DFT results

With rSCAN, we obtain for SrRuO$_3$ (monostrontium ruthenate) (Cmcm) (remark: doubtful: the k-mesh, or the interpolation on it, may be too coarse) a density of states at the Fermi level of 0.381 states/eV per atom.

With DFT-LDA, we obtain for AsGaSe$_2$Te (R3m) a density of states at the Fermi level of 0.070 states/eV per atom.

With DFT (PBE), we obtain for Bi$_2$Ga$_2$AlN$_5$ (I$\bar{4}$m2) (remark: doubtful) a density of states at the Fermi level of 0.204 states/eV per atom.

With DFT (PBEsol), we obtain for CoPdAgIn (F$\bar{4}$3m) (under 4 GPa) a density of states at the Fermi level of 1.662 states/eV per atom, a mean Fermi velocity of 1.737 10⁵ m/s, a spin polarisation near the Fermi level of -78.77 % and a largest spin moment on one atom of 1.559 μB.

With DFT (PBE), we obtain for Ti4GaAl3 (Pmmm) (+1.5% biaxial strain in the (010) plane) a density of states at the Fermi level of 0.865 states/eV per atom and a mean in-plane stress, positive in tension of 3.206 GPa.

With optB88-vdW, we obtain for simple cubic elemental bismuth (Pm$\bar{3}$m) a density of states at the Fermi level of 0.575 states/eV per atom, a shear modulus (Hill average) of 18.40 GPa, a Young's modulus (Hill average) of 48.88 GPa, an elastic constant C11 of 123.6 GPa, an elastic constant C12 of 9.27 GPa and an elastic constant C44 of 6.49 GPa. In the lab, Bi (R-3m) shows a shear modulus of 12.35 GPa and a Young's modulus of 32 GPa (in tension).

With r2SCAN meta-GGA, we obtain for Pb$_2$SbVO$_6$ (P4/mmm) a density of states at the Fermi level of 0.262 states/eV per atom, a spin polarisation near the Fermi level of 84.02 % and a largest spin moment on one atom of 1.356 μB.

With DFT (PBEsol), we obtain for SiGe (P63/mmc) a density of states at the Fermi level of 0.354 states/eV per atom, a mean Fermi velocity of 11.29 10⁵ m/s and an energy relative to the Cm structure of 265.6 meV/atom.